First-principles data

Rb3In8 (I4/mmm); r2SCAN+rVV10; D_calc: 5.37 g cm⁻³; energy relative to competing phases: 34 meV/atom; cohesive energy: 2.36 eV atom⁻¹; total density of states (TDOS) at EF: 0.49 per eV per atom
Cs2BIBr6 (C2/c); HSE; theoretical Eg (direct): 3.61 eV
ScSbO3 (Pnma); r²SCAN; theoretical bandgap: 2.53 eV
cubic TlLiK2F6 (Fm-3m, cubic); r²SCAN; average volume per atom: 14.5 Å³/atom